CrFe₂Ru (space group No. 139) / MACE-MPA-0 (machine-learned potential) (remark: without LO-TO splitting) / highest optical phonon frequency at Γ 195 cm-1
Ag₂BaSSe₃Sn (space group No. 8) / MACE-MPA-0 (machine-learned potential) (remark: without LO-TO splitting) / highest optical phonon frequency at Γ 301 cm-1
L12 TiPd3 (space group Pm-3m), +1.2% biaxial strain in the (111) plane / MEAM (force field) (remark: without LO-TO splitting) / highest optical phonon frequency at Γ 263 cm-1
CH₃N₃O₂S (space group No. 2) / rVV10 (remark: without LO-TO splitting) / highest optical phonon frequency at Γ 3090 cm-1
CsO₂Sm (space group No. 166) / MACE-MPA-0 (machine-learned potential) (remark: without LO-TO splitting) / highest optical phonon frequency at Γ 422 cm-1
MgSSeSn, two-dimensional (2D) nanosheet, +2.25% biaxial strain in its plane / vdW-DF-cx (remark: without LO-TO splitting) / highest optical phonon frequency at Γ 400 cm-1
Ba3Zn2Ge2 (space group Immm) / r2SCAN (remark: without LO-TO splitting) / highest optical phonon frequency at Γ 173 cm-1
VNbO4 (space group P-4m2) / PET-OMat-S (machine-learned potential) (remark: without LO-TO splitting) / highest optical phonon frequency at Γ 652 cm-1
NpAu2Ge2 (space group I4/mmm) / MACE-MPA-0 (machine-learned potential) (remark: not the ground state; without LO-TO splitting) / highest optical phonon frequency at Γ 261 cm-1
AlGa₄InLa₂Pd₂ (space group No. 25) / HSE06 (remark: without LO-TO splitting) / highest optical phonon frequency at Γ 293 cm-1
C₂₄H₁₈N₆ (space group No. 2), at 1 GPa / PET-OMAD-S+D3(BJ) (machine-learned potential) (remark: without LO-TO splitting) / highest optical phonon frequency at Γ 3110 cm-1
Ga4Al2AsSb5 (space group C2) / MACE-MPA-0 (machine-learned potential) (remark: without LO-TO splitting) / highest optical phonon frequency at Γ 302 cm-1
F₆IRb (space group No. 166) / PET-MAD-S 1.6 (machine-learned potential) (remark: without LO-TO splitting) / highest optical phonon frequency at Γ 582 cm-1
C₂W₃ (space group No. 63) / SevenNet-0 (machine-learned potential) (remark: without LO-TO splitting) / highest optical phonon frequency at Γ 587 cm-1
Al₂As₃In₃N₂ (space group No. 160) / MACE-MPA-0 (machine-learned potential) (remark: without LO-TO splitting) / highest optical phonon frequency at Γ 663 cm-1
Ag₇Cu (space group No. 139) / SevenNet-l3i5 (machine-learned potential) (remark: without LO-TO splitting) / highest optical phonon frequency at Γ 164 cm-1
Sr4Ca2SnGeS8 (space group C2/m) / PET-OMat-S (machine-learned potential) (remark: without LO-TO splitting) / highest optical phonon frequency at Γ 248 cm-1
V2W4C3N3 (space group P3m1) / PET-OMat-S (machine-learned potential) (remark: without LO-TO splitting) / highest optical phonon frequency at Γ 737 cm-1
C₃H₆N₆O₅ (space group No. 14), at 6 GPa / MACE-MPA-0+D3(BJ) (machine-learned potential) (remark: without LO-TO splitting) / highest optical phonon frequency at Γ 3461 cm-1
Cu₂HgS₂Te₂Zr (space group No. 5) / PET-OMat-S (machine-learned potential) (remark: without LO-TO splitting) / highest optical phonon frequency at Γ 340 cm-1
TaRuCo2 (space group P4/mmm), +1.2% uniaxial strain along [100] / BEEF-vdW (remark: without LO-TO splitting) / highest optical phonon frequency at Γ 234 cm-1
ordered Si₀.₅Ge₀.₂₅Sn₀.₂₅ (space group No. 25), +4.5% biaxial strain in the (001) plane / GFN1-xTB (tight binding) (remark: without LO-TO splitting) / highest optical phonon frequency at Γ 419 cm-1
Br₆GaTi (space group No. 148) / PBEsol (remark: without LO-TO splitting) / highest optical phonon frequency at Γ 228 cm-1
H₆PdRb₂ (space group No. 225) / PET-OMat-S+D3(BJ) (machine-learned potential) (remark: without LO-TO splitting) / highest optical phonon frequency at Γ 1943 cm-1